According to PBEsol, orthorhombic copper germanium sulfide (No. 44) (+3% (100) biaxial strain) has a near-Fermi-level density of states (DOS, window half-width ≈ 0.2 eV) of 0.076 states/eV per atom, a strain energy E$_{s}$ of 13.31 meV/atom and a half-trace of the in-plane stress tensor (compression negative) of 3.990 GPa.
At the PBEsol level, tetragonal Ag$_{8}$Ga (No. 139) shows a near-Fermi-level density of states (DOS, window half-width ≈ 0.2 eV) of 0.299 states/eV per atom.
According to r2SCAN, tetragonal Pb$_{3}$Ge$_{2}$Sn (No. 119) (-2.25% (001) biaxial strain, out-of-plane dimension fixed) has a near-Fermi-level density of states (DOS, window half-width ≈ 0.2 eV) of 0.206 states/eV per atom, a strain energy E$_{s}$ of 10.92 meV/atom and a half-trace of the in-plane stress tensor (compression negative) of -2.240 GPa.
According to vdW-DF3-opt2, B19 MoRh (Pmma) (+1% biaxial strain in the (100) plane) has a near-Fermi-level density of states (DOS, window half-width ≈ 0.2 eV) of 0.839 states/eV per atom and an average Fermi velocity of 4.801 10⁵ m/s.
According to LDA, h-zirconium ruthenium phosphide (-0.5% (11$\bar{2}$0) biaxial strain) (remark: doubtful: the average over energy may be far from the value at the Fermi level itself, and can even change the other way) has a near-Fermi-level density of states (DOS, window half-width ≈ 0.2 eV) of 0.641 states/eV per atom.
According to WC, cubic TaMo$_{2}$ (No. 227) (constrained to the TaV$_{2}$ lattice) has a near-Fermi-level density of states (DOS, window half-width ≈ 0.2 eV) of 1.097 states/eV per atom.
According to SCAN, tetragonal Ti$_{7}$Bi (No. 139) has a near-Fermi-level density of states (DOS, window half-width ≈ 0.2 eV) of 1.215 states/eV per atom.
According to AM05, orthorhombic Ru$_{2}$CoAgAl$_{6}$ (No. 38) has a near-Fermi-level density of states (DOS, window half-width ≈ 0.2 eV) of 0.369 states/eV per atom.
According to revTPSS, monoclinic Si$_{7}$C (No. 6) (under 10 GPa pressure) has a near-Fermi-level density of states (DOS, window half-width ≈ 0.2 eV) of 0.110 states/eV per atom.
At the HISS level, Ni3Ga (I4/mmm) (-1.5% uniaxial strain along [110]) shows a near-Fermi-level density of states (DOS, window half-width ≈ 0.2 eV) of 0.401 states/eV per atom, an average Fermi velocity of 5.484 10⁵ m/s, a strain energy E$_{s}$ of 1.083 meV/atom and a uniaxial normal stress (compression negative) of -2.044 GPa.
According to HLE17, rhombohedral In$_{2}$S$_{2}$Te (No. 160) (under uniaxial strain of -2.25% in the [0001] direction, other dimensions fixed) has a near-Fermi-level density of states (DOS, window half-width ≈ 0.2 eV) of 0.232 states/eV per atom.
According to r2SCAN, tetragonal La$_{2}$CrCu$_{3}$P$_{4}$ (No. 115) (remark: doubtful) has a near-Fermi-level density of states (DOS, window half-width ≈ 0.2 eV) of 0.229 states/eV per atom.
At the r2SCAN level, tetragonal LaAg$_{2}$Cd$_{2}$ (No. 139) shows a near-Fermi-level density of states (DOS, window half-width ≈ 0.2 eV) of 0.661 states/eV per atom.
At the OFR2 level, hexagonal Ni$_{3}$AuInBi (No. 187) (constrained to the Ni$_{3}$CuInBi lattice) shows a near-Fermi-level density of states (DOS, window half-width ≈ 0.2 eV) of 0.485 states/eV per atom.
According to PBEsol, tetragonal Mg$_{2}$ZrNi$_{4}$Ge (No. 123) (constrained to the Mg$_{2}$ZrRh$_{4}$Ge lattice) has a near-Fermi-level density of states (DOS, window half-width ≈ 0.2 eV) of 0.708 states/eV per atom.
According to PBEsol+SOC, Cu3Au-type ZrIr$_{3}$ has a near-Fermi-level density of states (DOS, window half-width ≈ 0.2 eV) of 0.695 states/eV per atom.
According to HSE06, tetragonal VCu (No. 123) has a near-Fermi-level density of states (DOS, window half-width ≈ 0.2 eV) of 0.616 states/eV per atom and an average Fermi velocity of 5.979 10⁵ m/s.
According to PBEsol, Ni6AlTe2 (I4mm) (-1.5% uniaxial strain along [001]) has a near-Fermi-level density of states (DOS, window half-width ≈ 0.2 eV) of 0.642 states/eV per atom, a strain energy E$_{s}$ of 0.703 meV/atom and a uniaxial normal stress (compression negative) of -1.014 GPa.
At the SOGGA level, orthorhombic La$_{3}$LuNi$_{4}$Sn$_{2}$ (No. 38) shows a near-Fermi-level density of states (DOS, window half-width ≈ 0.2 eV) of 0.699 states/eV per atom.
At the PBEsol level, tetragonal Ru$_{3}$Mo$_{3}$Ni$_{2}$ (No. 99) shows a near-Fermi-level density of states (DOS, window half-width ≈ 0.2 eV) of 0.776 states/eV per atom, a modulus of rigidity (Hill average) of 131.4 GPa, a Hill Young's modulus E$_{H}$ of 340.8 GPa, a second-order elastic constant C$_{11}$ of 388.4 GPa, a second-order elastic constant C$_{12}$ of 228.3 GPa and a second-order elastic constant C$_{13}$ of 217.5 GPa.
According to PBEsol, monoclinic W$_{2}$S$_{3}$ (No. 11) (+1% (001) biaxial strain, out-of-plane dimension fixed) has a near-Fermi-level density of states (DOS, window half-width ≈ 0.2 eV) of 0.399 states/eV per atom, a strain energy E$_{s}$ of 2.623 meV/atom and a half-trace of the in-plane stress tensor (compression negative) of 2.772 GPa.
At the LDA level, CeAu2Sn2 (I4/mmm) (remark: doubtful) shows a near-Fermi-level density of states (DOS, window half-width ≈ 0.2 eV) of 2.812 states/eV per atom and a maximum atom-resolved spin moment of 0.851 Bohr magnetons.
At the PBEsol level, orthorhombic HfZr$_{2}$CoNi$_{2}$Al$_{3}$ (No. 38) (+2% (001) biaxial strain) shows a near-Fermi-level density of states (DOS, window half-width ≈ 0.2 eV) of 0.719 states/eV per atom, a strain energy E$_{s}$ of 8.471 meV/atom and a half-trace of the in-plane stress tensor (compression negative) of 4.304 GPa.
According to HSE06, MgMnZn2N (P4/mmm) (on the lattice of MgMnNi2N) has a near-Fermi-level density of states (DOS, window half-width ≈ 0.2 eV) of 0.151 states/eV per atom, a spin polarization near the Fermi level of -26.10 % and a maximum atom-resolved spin moment of 2.979 Bohr magnetons.